DFT results

Task: estimate the r2SCAN meta-GGA result for F at the Σ7 (321)[-111] symmetric tilt grain boundary in bcc Mo (interstitial, 1.08 solute atoms per nm²).
Answer: shortest F-Mo distance 2.15 Å, Bader charge of the F solute -0.82 e and expansion normal to the boundary, relative to the clean one 0.09 Å